First-principles data

- lithium triniobate (P21/c, No. 14): HSE06 enthalpy of formation -2.72 eV atom⁻¹
- Hf3Te2 (I4/mmm): the bands' velocities (r²SCAN, with PBEsol's spin-orbit correction) unscreened plasma frequency ωp from the r²SCAN functional 2.94 eV
- ZnAlSbTe (Pca21): r2SCAN shear modulus μ 28 GPa, modulus of elasticity 71 GPa
- ZnBe3Te4 (P-43m): phonons at Γ and the response to a field (r²SCAN+rVV10) ε_static as supplied to AMSET 8.8, effective polar optical phonon energy 42 meV
- (114) Hg4S2SeTe surface (I-42m, No. 121): r²SCAN+rVV10 specific surface energy 0.29 J/m^2
- Bi5Li11Ti (Cm, No. 8): r2SCAN volumetric mass density 5.25 g/cm^3, energy relative to the most stable decomposition products 22 meV atom⁻¹, atomization energy per atom 2.52 eV atom⁻¹
- β-Ga2O3 (C2/m): r²SCANh calculated Eg 4.03 eV [experiment: band gap = 4.9 eV (direct)]
- stannum indium sulfide (R3m, No. 160): r²SCAN+rVV10 volumetric mass density 4.55 g/cm^3, energy relative to the most stable decomposition products 17 meV atom⁻¹, atomization energy per atom 3.67 eV atom⁻¹
- P2Rb4Se9 (C2/c, No. 15): derived from AMSET without the carriers' screening of phonons (r²SCAN's bands fitted to HSE06's, with spin-orbit coupling), and from the phonons' Boltzmann equation (r²SCAN+rVV10) maximum p-type thermoelectric figure of merit at 600 K (κL scaled from 300 K) 0.071
- Sc3RhSi3 (Pnma): r2SCAN shear modulus μ 81 GPa, modulus of elasticity 201 GPa
- AlBCu2S4 (I-4, No. 82): AMSET without the carriers' screening of phonons (r²SCAN's bands fitted to HSE06's, with spin-orbit coupling) AMSET electron drift mobility at T = 900 K 38 cm²/Vs, maximum n-type power factor at 900 K (AMSET) 23.2 μW/(cm K²), Seebeck coefficient calculated with AMSET at 900 K and an electron concentration of 10¹⁹ cm⁻³ -374 uV/K, maximum n-type thermoelectric figure of merit at 900 K for an assumed κL 0.80, second-best-axis μn at 900 K computed with AMSET 41 cm²/Vs, Fröhlich scattering rate for electrons in the pristine material at 900 K 86.9 per ps
- Hf3ScSi4 (Pm, No. 6): r2SCAN ρph(300 K) along the best-conducting direction (r2SCAN) 29.12 μΩ·cm
- Pd2W (Immm, No. 71): PBEsol bulk modulus K 272 GPa
- (110) half-Heusler titanium nickel stannide surface (F-43m, No. 216), no spin: r²SCAN+rVV10 specific surface energy 2.27 J/m^2
- ordered In0.25Al0.75P (P-43m, No. 215): r2SCAN shear modulus μ 46 GPa, modulus of elasticity 117 GPa
- (411) FeNi8 surface (I4/mmm, No. 139): r2SCAN electron work function 4.65 eV
- Ge2Se3 (R-3m, No. 166): vdW-DF3-opt2 average volume per atom 22.1 Å³/atom
- NbSnTi2 (Fm-3m, No. 225): r2SCAN volumetric mass density 7.15 g/cm^3, energy relative to the most stable decomposition products 66 meV atom⁻¹, atomization energy per atom 5.03 eV atom⁻¹, density of states at the Fermi energy 0.84 per eV per atom
- O3Rb2Zn2 (C2/m, No. 12), element: O, hole: whole: r²SCAN, with a whole hole first inflection point of the O K-edge with a full core hole 531.2 eV, position of the lowest-energy peak in the oxygen K-edge X-ray absorption spectrum calculated with a full 1s core hole 532.4 eV, O K-edge XANES first-peak cross section (full core hole) 0.863 Mb, energy of the strongest O K-edge peak (full core hole) 535.5 eV
- BiORa3 (Pm-3m, No. 221): Eliashberg theory (on r²SCAN's linear response, with PBEsol's spin-orbit correction) λ × mean-squared phonon energy from r2SCAN (SOC correction included, if any) 52 meV², ω_log (r2SCAN, with any SOC correction) 7.0 meV
- OsSiSr (P4/nmm, No. 129): G₀W₀@r²SCAN excited-electron lifetime at 2 eV from one-shot GW 4.0 fs, G0W0 electron inelastic scattering length at 2 eV 1.6 nm, G0W0 electron inelastic scattering length at 5 eV 0.6 nm, G0W0 quasiparticle lifetime of holes 2 eV below the Fermi level 3.4 fs, hole λ_inel (2 eV, G₀W₀) 1.02 nm
- monoclinic Gd2MoO6: HSE06, on the structure from r²SCAN+U, of the electrons alone, at long wavelengths optical birefringence 0.074, refractive index (RI) 2.055
- dialuminum triselenide (Cc, No. 9): perturbation theory (r²SCAN) ε∞ used in AMSET 5.3
- YRh3B2 (P6/mmm): r²SCAN, with independent particles extinction coefficient k of the film at 248 nm 1.94, thin-film refractive index (n) at λ = 248 nm 2.07